formula, space group, theory, result, measured
rhombohedral MnPdCl6, R-3, r2SCAN+U+rVV10, ρ_calc 3.61 g/cm³; formation energy with respect to competing phases 31 meV per atom, -
monoclinic Na6(C2)(CN2)2, C2/m, r²SCAN, ρ_calc 2.12 g/cm³; cohesive energy (E_coh) 4.38 eV/atom, -
cubic ScPtBi, F-43m, r²SCAN, ρ_calc 10.92 g/cm³; formation energy with respect to competing phases -176 meV per atom; cohesive energy (E_coh) 5.06 eV/atom; DOS at the Fermi level 0.008 per eV per atom, -
BaAg2Sn2, I4/mmm, r²SCAN, ρ_calc 7.25 g/cm³; cohesive energy (E_coh) 3.29 eV/atom; DOS at the Fermi level 0.35 per eV per atom, "density 7.47 g/cm³ (ThCr2Si2 type, X-ray density, X-ray diffraction)"
hexagonal Ti2VB4C, P6_3/mmc, r²SCAN, ρ_calc 4.85 g/cm³; formation energy with respect to competing phases 51 meV per atom; cohesive energy (E_coh) 6.74 eV/atom; DOS at the Fermi level 0.26 per eV per atom, -
PdCrO4, Cmmm, r²SCAN, ρ_calc 6.18 g/cm³; cohesive energy (E_coh) 4.45 eV/atom, -
tetragonal CsInSnTe4, I-4, r2SCAN+rVV10, ρ_calc 5.08 g/cm³; cohesive energy (E_coh) 3.00 eV/atom, -
trigonal bismuth oxysulphide, P-3m1, r2SCAN+D4, ρ_calc 8.74 g/cm³; formation energy with respect to competing phases 43 meV per atom, -
orthorhombic MgIr5Be2B2, Cmmm, r²SCAN, ρ_calc 14.25 g/cm³; cohesive energy (E_coh) 6.22 eV/atom; DOS at the Fermi level 0.32 per eV per atom, -
tetragonal BaRhSn, P4/nmm, r²SCAN, ρ_calc 6.82 g/cm³; cohesive energy (E_coh) 4.22 eV/atom; DOS at the Fermi level 0.87 per eV per atom, -
cubic Ba2AlSbO6, Fm-3m, PBE, ρ_calc 6.62 g/cm³; cohesive energy (E_coh) 5.27 eV/atom, -
hexagonal Ti3Ta3Se8, P-6, r2SCAN+rVV10, ρ_calc 7.38 g/cm³; cohesive energy (E_coh) 5.46 eV/atom; DOS at the Fermi level 0.308 per eV per atom, -